Simulation summary

SiOCH, modeled as methylated amorphous SiO2 with 2.8 Si-CH3 and 1.4 OH per nm², reaction O-H* + Ru(tmm)(CO)3 → O-Ru(CO)3(tmm·H)* (Ru(tmm)(CO)3 = tricarbonyl(trimethylenemethane)ruthenium) at a full inhibitor layer of 1,3-dimethylimidazol-2-ylidene (bound by IMe + H* → C5H9N2*; 0.7 per nm²), cell footprint 1.45 nm², gas pressure set to 10 Pa by transition-state theory on r²SCAN+rVV10 (remark: not checked against measurements; from a constrained structure, not a true saddle; one patch of a glass that a learned potential made; the slab may have a lower form; the true top may be higher; with estimated vibrations) -> Arrhenius activation energy of the reaction from the adsorbed state at 250 °C 0.96 eV, log10(A / s⁻¹) for the reaction from the adsorbed state at 250 °C 13.1, lg(k/s⁻¹) for the reaction starting from the adsorbed state, 250 °C 3.8, base-10 logarithm of the reverse rate coefficient in s⁻¹ at 250 °C 4.5, log10 of the forward rate per site in s⁻¹ at 250 °C, ignoring the reverse reaction -5.4
clean cobalt (0001) surface, reaction BuSH → SBu* + H* (by S-H scission; BuSH = butanethiol), cell footprint 0.84 nm², gas pressure set to 10 Pa by transition-state theory on optB88-vdW//r²SCAN+rVV10 (remark: r2SCAN+rVV10 missed its lab check on sticking probabilities) -> Arrhenius activation energy of the reaction from the adsorbed state at 250 °C 0.24 eV, lg(k/s⁻¹) for the reaction starting from the adsorbed state, 250 °C 10.1, base-10 logarithm of the reverse rate coefficient in s⁻¹ at 250 °C 0.1, log10 of the reactive uptake coefficient at 250 °C 0.0
bare Ru(0001), reaction RuCpEt(CO)2 → C9H9O2Ru* + H* (by C-H scission; RuCpEt(CO)2 = dicarbonyl(cyclopentadienyl)(ethyl)ruthenium), 1.01 nm² cell, gas at 10 Pa by transition-state theory on r²SCAN+rVV10 (remark: this method missed its lab check on sticking probabilities; a lower path may exist; with estimated vibrations) -> Arrhenius activation energy of the reaction from the adsorbed state at 250 °C 0.06 eV, log10(A / s⁻¹) for the reaction from the adsorbed state at 250 °C 12.9, lg(k/s⁻¹) for the reaction starting from the adsorbed state, 250 °C 12.4, base-10 logarithm of the reverse rate coefficient in s⁻¹ at 250 °C 6.6, log10 of the reactive uptake coefficient at 250 °C 0.0
β-Si3N4(0001) surface terminated with 6.0 OH nm⁻² and 6.0 NH nm⁻², reaction O-H* + Hf(NMe2)4 → O-Hf(NMe2)3* + HNMe2 (Hf(NMe2)4 = tetrakis(dimethylamido)hafnium) at a full inhibitor layer of (dimethylamino)trimethylsilane (bound by SiMe3(NMe2) + H* → SiC3H9* + C2H7N; 2.0 per nm²), cell footprint 1.50 nm², gas pressure set to 10 Pa by transition-state theory on ωB97M-V//r²SCAN+rVV10 (remark: not checked against measurements; from a constrained structure, not a true saddle; the slab has a lower form; with estimated vibrations) -> Arrhenius activation energy of the reaction from the adsorbed state at 250 °C 0.99 eV, lg(k/s⁻¹) for the reaction starting from the adsorbed state, 250 °C 2.9, base-10 logarithm of the reverse rate coefficient in s⁻¹ at 250 °C 9.8, log10 of the reactive uptake coefficient at 250 °C -11.4
amorphous HfO2 film surface with an areal OH density of 6.7/nm², reaction O-H* + SiH3Me → O-SiH2Me* + H2 (SiH3Me = methylsilane), cell footprint 1.19 nm², gas pressure set to 10 Pa by transition-state theory on rev-vdW-DF2//r²SCAN+rVV10 (remark: this method missed its lab check on sticking probabilities; one patch of a glass that a learned potential made; other bonds change too) -> Arrhenius activation energy of the reaction from the adsorbed state at 250 °C 0.53 eV, lg(k/s⁻¹) for the reaction starting from the adsorbed state, 250 °C 5.9, base-10 logarithm of the reverse rate coefficient in s⁻¹ at 250 °C 1.6, log10 of the reactive uptake coefficient at 250 °C -6.0
Mo native oxide, modeled as a-MoO3 with 4.1 OH/nm², reaction O-H* + HfCpCl3 → O-Hf(C5H5)Cl2* + HCl (HfCpCl3 = trichloro(cyclopentadienyl)hafnium), cell footprint 1.46 nm², gas pressure set to 10 Pa by transition-state theory on optB88-vdW//r²SCAN+rVV10 (remark: r2SCAN+rVV10 missed its lab check on sticking probabilities; one patch of a glass that a learned potential made) -> Arrhenius activation energy of the reaction from the adsorbed state at 250 °C 0.51 eV, lg(k/s⁻¹) for the reaction starting from the adsorbed state, 250 °C 7.5, base-10 logarithm of the reverse rate coefficient in s⁻¹ at 250 °C 12.0, log10 of the reactive uptake coefficient at 250 °C -1.6
clean molybdenum (110) surface, reaction Et2S → C4H9S* + H* (by C-H scission; Et2S = diethyl sulfide), cell footprint 1.12 nm², gas pressure set to 10 Pa by transition-state theory on optB88-vdW//r²SCAN+rVV10 (remark: r2SCAN+rVV10 missed its lab check on sticking probabilities) -> Arrhenius activation energy of the reaction from the adsorbed state at 250 °C 0.56 eV, lg(k/s⁻¹) for the reaction starting from the adsorbed state, 250 °C 7.5, base-10 logarithm of the reverse rate coefficient in s⁻¹ at 250 °C 3.6, log10 of the reactive uptake coefficient at 250 °C 0.0
bare TiN(100) surface, reaction MoO2Cl2 → MoO2Cl* + Cl* at a full inhibitor layer of 1-hexyne (bound by BuCCH → C6H9* + ½ H2; 5.6 per nm²), cell footprint 1.78 nm², gas pressure set to 10 Pa by transition-state theory on optB88-vdW//r²SCAN+rVV10 (remark: not checked against measurements; from a constrained structure, not a true saddle; the top may be a constrained point on the way into the layer; with estimated vibrations) -> Arrhenius activation energy of the reaction from the adsorbed state at 400 °C 0.75 eV, lg(k/s⁻¹) for the reaction starting from the adsorbed state, 400 °C 6.5, base-10 logarithm of the reverse rate coefficient in s⁻¹ at 400 °C -5.2, log10 of the reactive uptake coefficient at 400 °C -6.5
AlN(0001) surface terminated by NH2 on three quarters of the top Al and by NH3 on the remaining quarter, reaction N-H* + hexyne → N-(hexyne·H)* (hexyne = 3-hexyne), cell footprint 1.00 nm², gas pressure set to 10 Pa by transition-state theory on rev-vdW-DF2//r²SCAN+rVV10 (remark: this method missed its lab check on sticking probabilities; a higher saddle may lie on the way; a lower path may exist; the polar slab has an unscreened field) -> Arrhenius activation energy of the reaction from the adsorbed state at 250 °C 1.76 eV, lg(k/s⁻¹) for the reaction starting from the adsorbed state, 250 °C -5.7, base-10 logarithm of the reverse rate coefficient in s⁻¹ at 250 °C -2.3, log10 of the forward rate per site in s⁻¹ at 250 °C, ignoring the reverse reaction -14.5
Cl-terminated Si0.5Ge0.5(100)-(2×1) (one Cl per dimer atom), reaction Cl* + SiH2Cl2 → H* + SiHCl3, cell footprint 1.22 nm², gas pressure set to 10 Pa by transition-state theory on r²SCAN+rVV10 (remark: this method missed its lab check on sticking probabilities; one random arrangement of the alloy) -> Arrhenius activation energy of the reaction from the adsorbed state at 250 °C 1.34 eV, log10(A / s⁻¹) for the reaction from the adsorbed state at 250 °C 11.4, lg(k/s⁻¹) for the reaction starting from the adsorbed state, 250 °C -1.5, base-10 logarithm of the reverse rate coefficient in s⁻¹ at 250 °C -4.5, log10 of the reactive uptake coefficient at 250 °C -15.7
clean copper (111) surface, reaction [C6H6N]* + SiH2I2 → I* + [C6H6N]SiH2I at a full inhibitor layer of aniline (bound by aniline → C6H6N* + ½ H2; 5.4 per nm²), less one molecule per cell,, cell footprint 1.48 nm², gas pressure set to 10 Pa by transition-state theory on optB88-vdW//r²SCAN+rVV10 (remark: not checked against measurements; from a constrained structure, not a true saddle; the top may be a constrained point on the way into the layer; with estimated vibrations) -> Arrhenius activation energy of the reaction from the adsorbed state at 400 °C 1.22 eV, lg(k/s⁻¹) for the reaction starting from the adsorbed state, 400 °C 5.0, base-10 logarithm of the reverse rate coefficient in s⁻¹ at 400 °C -8.8, log10 of the reactive uptake coefficient at 400 °C -9.0
clean tungsten (110) surface, reaction Ta(NMe2)5 → Ta(NMe2)4* + NMe2* (Ta(NMe2)5 = pentakis(dimethylamido)tantalum) at a full inhibitor layer of (dimethylamino)trimethylsilane (bound by SiMe3(NMe2) → SiC5H14N* + ½ H2; 2.0 per nm²), less one molecule per cell,, cell footprint 1.48 nm², gas pressure set to 10 Pa by transition-state theory on rev-vdW-DF2//r²SCAN+rVV10 (remark: not checked against measurements; its electronic state is in doubt; the top may be a constrained point on the way into the layer; with estimated vibrations) -> Arrhenius activation energy of the reaction from the adsorbed state at 250 °C 0.93 eV, lg(k/s⁻¹) for the reaction starting from the adsorbed state, 250 °C 0.7, log10 of the forward rate per site in s⁻¹ at 250 °C, ignoring the reverse reaction -5.1
amorphous TiO2 film surface with an areal OH density of 4.1/nm², reaction O-H* + Hf(NMe2)4 → O-Hf(NMe2)3* + HNMe2 (Hf(NMe2)4 = tetrakis(dimethylamido)hafnium) at a full inhibitor layer of acetylacetone (enol) (bound by Hacac + OH* → C5H7O2* + H2O; 2.0 per nm²), cell footprint 1.46 nm², gas pressure set to 10 Pa by transition-state theory on optB88-vdW//r²SCAN+rVV10 (remark: not checked against measurements; one patch of a glass that a learned potential made; with estimated vibrations) -> Arrhenius activation energy of the reaction from the adsorbed state at 250 °C 0.65 eV, lg(k/s⁻¹) for the reaction starting from the adsorbed state, 250 °C 6.8, base-10 logarithm of the reverse rate coefficient in s⁻¹ at 250 °C -0.1, log10 of the reactive uptake coefficient at 250 °C -4.8
amorphous Ta2O5 film surface with an areal OH density of 4.7/nm², reaction C4H12NOSi* + H2O → C4H13NOSi + OH* at a full inhibitor layer of bis(dimethylamino)dimethylsilane (bound by SiMe2(NMe2)2 + H* → SiC4H12N* + C2H7N; 3.1 per nm²), cell footprint 1.27 nm², gas pressure set to 10 Pa by transition-state theory on optB88-vdW//r²SCAN+rVV10 (remark: r2SCAN+rVV10 missed its lab check on layers' densities and losses; a lower path may exist; one patch of a glass that a learned potential made; the products lie above the transition state; the slab has a lower form) -> Arrhenius activation energy of the reaction from the adsorbed state at 250 °C 0.64 eV, lg(k/s⁻¹) for the reaction starting from the adsorbed state, 250 °C 6.6, log10 of the reactive uptake coefficient at 250 °C -9.3
wurtzite CoO(0001) with 5.7 bridging OH per nm² (a model of native cobalt oxide), reaction O-H* + Ru(tmm)(CO)3 → O-Ru(CO)3(tmm·H)* (Ru(tmm)(CO)3 = tricarbonyl(trimethylenemethane)ruthenium), cell footprint 1.40 nm², gas pressure set to 10 Pa by transition-state theory on rev-vdW-DF2//r²SCAN+rVV10 (remark: this method missed its lab check on sticking probabilities; the saddle may be that of another motion; this method nearly closes the oxide's gap; with estimated vibrations) -> Arrhenius activation energy of the reaction from the adsorbed state at 250 °C 0.85 eV, lg(k/s⁻¹) for the reaction starting from the adsorbed state, 250 °C 4.2, base-10 logarithm of the reverse rate coefficient in s⁻¹ at 250 °C 5.8, log10 of the forward rate per site in s⁻¹ at 250 °C, ignoring the reverse reaction -5.5
amorphous Al2O3 film surface with an areal OH density of 7.2/nm², reaction O-H* + MoCl5 → O-MoCl4* + HCl at a full inhibitor layer of butanoic acid (bound by nPrCOOH + OH* → C4H7O2* + H2O; 4.5 per nm²), less one molecule per cell,, cell footprint 1.11 nm², gas pressure set to 10 Pa by transition-state theory on rev-vdW-DF2//r²SCAN+rVV10 (remark: not checked against measurements; an unconfirmed saddle; one patch of a glass that a learned potential made; the reference layer relaxed to a lower form; the slab has a lower form; with estimated vibrations) -> Arrhenius activation energy of the reaction from the adsorbed state at 400 °C 1.94 eV, lg(k/s⁻¹) for the reaction starting from the adsorbed state, 400 °C -1.3, log10 of the reactive uptake coefficient at 400 °C -9.5
clean (001) surface of C54-TiSi2, reaction EtOH → OEt* + H* (by O-H scission; EtOH = ethanol), cell footprint 1.57 nm², gas pressure set to 10 Pa by transition-state theory on rev-vdW-DF2//r²SCAN+rVV10 (remark: this method missed its lab check on sticking probabilities; the slab has a lower form) -> Arrhenius activation energy of the reaction from the adsorbed state at 250 °C 0.32 eV, lg(k/s⁻¹) for the reaction starting from the adsorbed state, 250 °C 9.8, log10 of the reactive uptake coefficient at 250 °C 0.0
Si(100)-(2×1):Cl with one Cl per dimer atom, reaction Cl* + B2H6 → H* + B2H5Cl, cell footprint 1.18 nm², gas pressure set to 10 Pa by transition-state theory on optB88-vdW//r²SCAN+rVV10 (remark: r2SCAN+rVV10 missed its lab check on sticking probabilities) -> Arrhenius activation energy of the reaction from the adsorbed state at 250 °C 1.80 eV, lg(k/s⁻¹) for the reaction starting from the adsorbed state, 250 °C -6.1, base-10 logarithm of the reverse rate coefficient in s⁻¹ at 250 °C -3.9, log10 of the reactive uptake coefficient at 250 °C -18.9
hydroxylated m-ZrO2(-111) with 4.5 × 10¹⁴ bridging OH/cm², reaction O-H* + Hf(NMe2)4 → O-Hf(NMe2)3* + HNMe2 (Hf(NMe2)4 = tetrakis(dimethylamido)hafnium), cell footprint 1.33 nm², gas pressure set to 10 Pa by transition-state theory on optB88-vdW//r²SCAN+rVV10 (remark: r2SCAN+rVV10 missed its lab check on sticking probabilities; includes a rearrangement of the surface) -> Arrhenius activation energy of the reaction from the adsorbed state at 250 °C 0.45 eV, lg(k/s⁻¹) for the reaction starting from the adsorbed state, 250 °C 8.9
Cu2O(100) with 5.6 bridging OH per nm² (a model of copper's native oxide), reaction Ru(EtCp)2 → C14H17Ru* + H* (by C-H scission, and then H2O leaves to the gas; Ru(EtCp)2 = bis(ethylcyclopentadienyl)ruthenium) at a full inhibitor layer of bis(dimethylamino)dimethylsilane (bound by SiMe2(NMe2)2 + H* → SiC4H12N* + C2H7N; 1.4 per nm²), less one molecule per cell,, 1.43 nm² cell, gas at 10 Pa by transition-state theory on r²SCAN+rVV10 (remark: not checked against measurements; with estimated vibrations) -> Arrhenius activation energy of the reaction from the adsorbed state at 250 °C 1.43 eV, log10(A / s⁻¹) for the reaction from the adsorbed state at 250 °C 13.6, lg(k/s⁻¹) for the reaction starting from the adsorbed state, 250 °C -0.1, base-10 logarithm of the reverse rate coefficient in s⁻¹ at 250 °C 10.9, log10 of the reactive uptake coefficient at 250 °C -7.2
amorphous Si2N2O with 1.7 NH2, 3.4 OH and 3.4 NH per nm², reaction O-H* + SnCl4 → O-SnCl3* + HCl, 1.18 nm² cell, gas at 10 Pa by transition-state theory on r²SCAN+rVV10 (remark: this method missed its lab check on sticking probabilities; its edge-sharing tetrahedra may be unusually reactive; one patch of a glass that a learned potential made; the slab has a lower form; with estimated vibrations) -> Arrhenius activation energy of the reaction from the adsorbed state at 250 °C 0.86 eV, log10(A / s⁻¹) for the reaction from the adsorbed state at 250 °C 12.5, lg(k/s⁻¹) for the reaction starting from the adsorbed state, 250 °C 4.2, base-10 logarithm of the reverse rate coefficient in s⁻¹ at 250 °C 11.7, log10 of the reactive uptake coefficient at 250 °C -2.1